Computed values

| Formula | Space group | Case | Method | Bader charge on Pt for defect charge state q = +3 [e] | Bader charge on Pt for defect charge state q = +2 [e] | Bader charge on Pt for defect charge state q = 0 [e] | Bader charge on Pt for defect charge state q = -2 [e] | Bader charge on Pt for defect charge state q = -3 [e] |
|---|---|---|---|---|---|---|---|---|
| ordered Sc0.125Al0.875N | Cm, No. 8 | platinum incorporated on the aluminum sublattice, an ordered alloy, on the 2a site with 4 N neighbours at a mean 1.91 Å | DFT-r2SCAN | 1.22 | 1.06 | 0.62 | -0.12 | -0.54 |